Simulation summary

When Pd2Pt2Al (I4/mmm) (ε_[100] = +3%, uniaxial) is calculated with MS-PBEl, the mean density of states in a window of roughly ±0.2 eV centred on E_F is 1.010 states/eV per atom.